Simulation summary

1. amorphous MoO3 with 4.1 OH per nm² (a model of molybdenum's native oxide), reaction RuCp2 → C10H9Ru* + H* (by C-H scission, and then H2O leaves to the gas, taking the surface's OH with it; RuCp2 = bis(cyclopentadienyl)ruthenium), 1.46 nm² cell: rev-vdW-DF2//r2SCAN+rVV10 (remark: r2SCAN+rVV10 missed its lab check on barriers; a lower path may exist; a spin crossing wasn't calculated; a structure isn't fully relaxed; an electron probably moves on adsorption; from a constrained structure, not a true saddle; its electronic state is in doubt; one patch of a glass that a learned potential made; the adsorbed molecule is an ion; the path was followed in a higher electronic state) activation barrier (from the adsorbed state) 1.40 eV
2. pristine Cu(111), reaction Ru(EtCp)2 → C14H17Ru* + H* (by C-H scission; Ru(EtCp)2 = bis(ethylcyclopentadienyl)ruthenium) at a full inhibitor layer of 1,2-ethanedithiol (bound by ethanedithiol → C2H5S2* + ½ H2; 6.1 per nm²), less one molecule per cell,, A = 1.48 nm², P = 10 Pa: transition-state theory on optB88-vdW//r2SCAN+rVV10 (remark: not checked against measurements; the inhibitors move aside, over an unknown barrier; the reference layer relaxed to a lower form; with estimated vibrations) Arrhenius activation energy of the reaction from the adsorbed state (250 °C) 1.72 eV, log10 of the rate constant of the reaction from the adsorbed state in s⁻¹ (250 °C) -2.7, log10 of the reverse rate constant in s⁻¹ (250 °C) 11.3, log10 of the reaction probability per collision (250 °C) -11.9
3. amorphous SiO2 with 4.1×10¹⁴ OH/cm², reaction O-[C3H9Si]* + Al(iBu)3 → O-Al(iBu)2* + [C3H9Si]iBu (Al(iBu)3 = triisobutylaluminium) at a full inhibitor layer of (dimethylamino)trimethylsilane (bound by SiMe3(NMe2) + H* → SiC3H9* + C2H7N; 2.8 per nm²), A = 1.45 nm² per cell: r2SCAN+rVV10 (remark: not checked against measurements; from a constrained structure, not a true saddle; one patch of a glass that a learned potential made; the slab has a lower form) transition-state energy (relative to the separated reactants) 1.56 eV, activation barrier (from the adsorbed state) 2.27 eV
4. pristine Ru(0001), reaction Ru(tmm)(CO)3 → C7H5O3Ru* + H* (by C-H scission; Ru(tmm)(CO)3 = tricarbonyl(trimethylenemethane)ruthenium) at a full inhibitor layer of phenol (bound by phenol → C6H5O* + ½ H2; 2.5 per nm²), A = 1.57 nm², P = 10 Pa: transition-state theory on rev-vdW-DF2//r2SCAN+rVV10 (remark: not checked against measurements; assumes that the H is carried off; with estimated vibrations) log10 of the net rate per site in s⁻¹, ignoring competing reactions (150 °C) -21.2, log10 of the net rate per site in s⁻¹, ignoring competing reactions (250 °C) -17.4, log10 of the net rate per site in s⁻¹, ignoring competing reactions (350 °C) -14.8
5. bare TiN(100), reaction [C3H7O]* + Ru(tmm)(CO)3 → [C3H7O]Ru(tmm)(CO)2* + CO (Ru(tmm)(CO)3 = tricarbonyl(trimethylenemethane)ruthenium) at a full inhibitor layer of isopropanol (bound by iPrOH → C3H7O* + ½ H2; 5.0 per nm²), less one molecule per cell,, 1.78 nm² cell: optB88-vdW//r2SCAN+rVV10 (remark: not checked against measurements; from a constrained structure, not a true saddle; other bonds change too) transition-state energy (relative to the separated reactants) 3.06 eV
6. amorphous HfO2 with 6.7 OH per nm², reaction O-H* + Hf(NMe2)4 → O-Hf(NMe2)3* + HNMe2 (Hf(NMe2)4 = tetrakis(dimethylamido)hafnium) at a full inhibitor layer of dichlorodimethylsilane (bound by SiMe2Cl2 + H* → SiC2H6Cl* + HCl; 3.3 per nm²), less one molecule per cell,, 1.19 nm² cell, gas at 10 Pa: transition-state theory on ωB97M-V//r2SCAN+rVV10 (remark: not checked against measurements; one patch of a glass that a learned potential made; the top may be a constrained point on the way into the layer; with estimated vibrations) log10 of the rate constant of the reaction from the adsorbed state in s⁻¹ (250 °C) 5.8, log10 of the reverse rate constant in s⁻¹ (250 °C) 5.6, log10 of the reaction probability per collision (250 °C) -5.9
7. pristine W(110), reaction [C4H9S]* + LaCp3 → C5H5* + [C4H9S]La(C5H5)2 (LaCp3 = tris(cyclopentadienyl)lanthanum) at a full inhibitor layer of butanethiol (bound by BuSH → C4H9S* + ½ H2; 6.1 per nm²), less one molecule per cell,, A = 1.48 nm², P = 10 Pa: transition-state theory on rev-vdW-DF2//r2SCAN+rVV10 (remark: not checked against measurements; from a constrained structure, not a true saddle; the reference layer relaxed to a lower form; with estimated vibrations) log10 of the rate constant of the reaction from the adsorbed state in s⁻¹ (250 °C) -33.8
8. Si0.5Ge0.5(100)-(2×1) with the dangling bond of each dimer atom saturated by one H, reaction Si-H* + MoF6 → Si-F* + MoHF5, A = 1.22 nm² per cell: optB88-vdW//r2SCAN+rVV10 (remark: r2SCAN+rVV10 missed its lab check on barriers; one random arrangement of the alloy; the path was followed in a higher electronic state) transition-state energy (relative to the separated reactants) 0.19 eV
9. native cobalt oxide, modelled as wurtzite CoO(0001) with 5.7 bridging OH/nm², reaction [C2H5O]* + Ru(tmm)(CO)3 → [C2H5O]Ru(tmm)(CO)2* + CO (Ru(tmm)(CO)3 = tricarbonyl(trimethylenemethane)ruthenium) at a full inhibitor layer of ethanol (bound by EtOH + OH* → C2H5O* + H2O; 5.7 per nm²), A = 1.40 nm², P = 10 Pa: transition-state theory on HSE06-D3(BJ)//r2SCAN+rVV10 (remark: not checked against measurements; from a constrained structure, not a true saddle; the final products' energy is unknown; with estimated vibrations) log10 of the net rate per site in s⁻¹, ignoring competing reactions (150 °C) -56.9, log10 of the net rate per site in s⁻¹, ignoring competing reactions (250 °C) -46.1, log10 of the net rate per site in s⁻¹, ignoring competing reactions (350 °C) -38.8
10. bare Mo(110) versus aminated monoclinic HfO2(001), with 3.8 bridging NH2 and 3.8 bridging OH per nm², initial uptake of MoCl5 with no inhibitor, precursor partial pressure 10 Pa: transition-state theory on optB88-vdW//r2SCAN+rVV10 (no better than guessing on published processes) (remark: r2SCAN+rVV10 missed its lab check on sticking probabilities; first steps on ideal surfaces, not a film's selectivity; the slab has a lower form; this approach missed its lab check on selectivity; uptake on Mo(110) may be too high) log10 of the uptake rate on Mo(110) over that on nitrided HfO2 (250 °C) 0.0, log10 of the uptake rate on Mo(110) over that on nitrided HfO2 (400 °C) 0.0, log10 of the uptake rate on Mo(110) over that on nitrided HfO2 (550 °C) 0.0
11. a-Si3N4 with 4.3 NH2/nm² and 4.3 NH/nm², reaction [C6H5O]* + HfCl4 → Cl* + [C6H5O]HfCl3 at a full inhibitor layer of phenol (bound by phenol → C6H5O* + H*; 1.7 per nm²), less one molecule per cell,, A = 1.16 nm² per cell: r2SCAN+rVV10 (remark: an unconfirmed saddle; one patch of a glass that a learned potential made; the slab has a lower form) Bader charge of the reacting Si atom at the transition state 3.12 e, Bader charge of the reacting O atom at the transition state -1.28 e, Bader charge of the reacting Hf atom at the transition state 2.55 e, Bader charge of the reacting Cl atom at the transition state -0.73 e
12. amorphous WO3 slab with a surface OH density of 4.1 per nm², modeling the native oxide on tungsten, reaction O-H* + Ru(EtCp)(dmpd) → O-Ru(dmpd)* + EtCpH (Ru(EtCp)(dmpd) = (2,4-dimethylpentadienyl)(ethylcyclopentadienyl)ruthenium), A = 1.46 nm², P = 10 Pa: transition-state theory on HSE06-D3(BJ)//r2SCAN+rVV10 (remark: r2SCAN+rVV10 missed its lab check on sticking probabilities; one patch of a glass that a learned potential made) log10 of the rate constant of the reaction from the adsorbed state in s⁻¹ (250 °C) 4.8
13. pristine Mo(110), reaction MoO2Cl2 → MoO2Cl* + Cl* at a full inhibitor layer of phenylphosphonic acid (bound by PhPO3H2 → PC6H6O3* + ½ H2; 2.0 per nm²), less one molecule per cell,, A = 1.54 nm², P = 10 Pa: transition-state theory on r2SCAN+rVV10 (remark: not checked against measurements; an upper limit; with estimated vibrations) log10 of the net rate per site in s⁻¹, ignoring competing reactions (250 °C) 4.2, log10 of the net rate per site in s⁻¹, ignoring competing reactions (400 °C) 4.2, log10 of the net rate per site in s⁻¹, ignoring competing reactions (550 °C) 4.1
14. clean TiC (100) facet, reaction RuO4 → RuO3* + O*, A = 1.21 nm² per cell: r2SCAN+rVV10 (remark: not checked against measurements) reaction energy (from the separated reactants to the adsorbed products) -5.13 eV
15. amorphous Al2O3 with 7.2×10¹⁴ OH/cm², reaction Mo(CO)6 → Mo(CO)5* + CO at a full inhibitor layer of octylphosphonic acid (bound by OctPO3H2 → OctPO3H2*; 4.5 per nm²), less one molecule per cell,, A = 1.11 nm² per cell: r2SCAN+rVV10 (remark: an unconfirmed saddle; one patch of a glass that a learned potential made; the reference layer relaxed to a lower form; the slab has a lower form) reacting Mo-O distance at the transition state 3.59 Å, reacting Mo-C distance at the transition state 2.89 Å
16. Cu2O(100) with 5.6 bridging OH per nm² (a model of copper's native oxide), carrying the product of O-H* + CoCp2 → O-Co(C5H5)* + CpH, reaction Co(C5H5)* + H2 → CoH* + CpH, A = 1.43 nm² per cell: HSE06-D3(BJ)//r2SCAN+rVV10 (remark: not checked against measurements; the precursor's own reaction is doubtful) reaction energy (from the separated reactants to the adsorbed products) 0.87 eV
17. bare C54-TiSi2(001), reaction Ru(EtCp)(dmpd) → C14H19Ru* + H* (by C-H scission; Ru(EtCp)(dmpd) = (2,4-dimethylpentadienyl)(ethylcyclopentadienyl)ruthenium), 1.57 nm² cell: optB88-vdW//r2SCAN+rVV10 (remark: r2SCAN+rVV10 missed its lab check on barriers; a higher saddle may lie on the way; the slab has a lower form) transition-state energy (relative to the separated reactants) -1.93 eV
18. disordered RuO2 adlayer on Ru(0001) with surface OH coverage of 3.8 per nm² (model of native RuOx on Ru), reaction AlMe3 → C3H8Al* + H* (by C-H scission; AlMe3 = trimethylaluminium), A = 1.57 nm² per cell: RPBE//r2SCAN+rVV10 (remark: r2SCAN+rVV10 missed its lab check on barriers; a structure isn't fully relaxed; its electronic state is in doubt; one patch of a glass that a learned potential made; other bonds change too; the reference surface relaxed to a lower form) transition-state energy (relative to the separated reactants) 0.66 eV, largest barrier from a minimum on the path itself 1.69 eV
19. 4H-SiC(0001):H (one Si–H bond per topmost Si), reaction Si-H* + HfCp(NMe2)3 → Si-NMe2* + HfH(C5H5)(NMe2)2 (HfCp(NMe2)3 = (cyclopentadienyl)tris(dimethylamido)hafnium), A = 0.98 nm² per cell: r2SCAN+rVV10 (remark: not checked against measurements; on the hexagonally stacked one of this polytype's two terraces) reaction energy (from the separated reactants to the adsorbed products) 0.11 eV, reaction energy (from the separated reactants to the separated products) 0.74 eV, desorption energy of the gaseous product 0.62 eV
20. bare cubic TaN(100), distorted, reaction Hf(OiPr)4 → C12H27HfO4* + H* (by C-H scission, with the H going to the surface's N; Hf(OiPr)4 = tetraisopropoxohafnium), 1.54 nm² cell: rev-vdW-DF2//r2SCAN+rVV10 (remark: r2SCAN+rVV10 missed its lab check on barriers; a structure isn't fully relaxed; its electronic state is in doubt; the ideal slab's distortion is peculiar to this cell) activation barrier (from the adsorbed state) 1.34 eV, transition-state energy (relative to the separated reactants) -2.74 eV